Simulation summary

Ba<sub>3</sub>PdV<sub>4</sub>P<sub>8</sub>O<sub>32</sub> (C2/m, no. 12) by r²SCAN+U -> shear elastic modulus 46 GPa, tensile modulus 115 GPa
MgTh<sub>10</sub>BaP<sub>12</sub> (P6<sub>3</sub>/mmc, no. 194) by r2SCAN meta-GGA -> shear elastic modulus 48 GPa, tensile modulus 125 GPa
CsBI4 (F-43m) by r²SCAN+rVV10 -> shear elastic modulus 4 GPa, tensile modulus 11 GPa
Ni<sub>2</sub>NbSi<sub>2</sub> (I4/mmm, no. 139) by r2SCAN meta-GGA -> shear elastic modulus 92 GPa, tensile modulus 241 GPa
InP<sub>2</sub>O<sub>2</sub>N<sub>3</sub> (Cm, no. 8) by r2SCAN meta-GGA -> shear elastic modulus 67 GPa, tensile modulus 176 GPa
WHfN<sub>2</sub> (P6<sub>3</sub>/mmc, no. 194) by r2SCAN meta-GGA -> shear elastic modulus 141 GPa, tensile modulus 365 GPa
BiLi<sub>7</sub>Te<sub>2</sub> (I4/mmm, no. 139) by r²SCAN+rVV10 -> shear elastic modulus 22 GPa, tensile modulus 53 GPa
NiBe<sub>32</sub>Te<sub>32</sub> (R3m, no. 160) by r2SCAN meta-GGA -> shear elastic modulus 42 GPa, tensile modulus 101 GPa
Ga<sub>3</sub>CuNi<sub>2</sub>Y<sub>6</sub>Lu<sub>6</sub>Ge<sub>6</sub> (P2<sub>1</sub>/m, no. 11) by DFT (PBEsol) -> shear elastic modulus 47 GPa, tensile modulus 119 GPa
NdKTeSe (R3m, no. 160) by r²SCAN+rVV10 -> shear elastic modulus 22 GPa, tensile modulus 54 GPa
Y4CoAu3Pb4 (P-43m) by DFT (PBEsol) -> shear elastic modulus 36 GPa, tensile modulus 93 GPa
Li4Mg2SiTe2 (P-3m1) by r2SCAN meta-GGA -> shear elastic modulus 28 GPa, tensile modulus 67 GPa
Cu<sub>5</sub>Ba<sub>2</sub>Si<sub>2</sub> (Cmcm, no. 63) by r2SCAN meta-GGA -> shear elastic modulus 25 GPa, tensile modulus 66 GPa
Cs2Li6HfTe6 (R-3) by r²SCAN+rVV10 -> shear elastic modulus 8 GPa, tensile modulus 21 GPa
BiBa<sub>2</sub> (I4/mmm, no. 139) by r²SCAN+rVV10 -> shear elastic modulus 16 GPa, tensile modulus 39 GPa
MoKO<sub>3</sub>F (P2<sub>1</sub>/m, no. 11) by r2SCAN meta-GGA -> shear elastic modulus 16 GPa, tensile modulus 42 GPa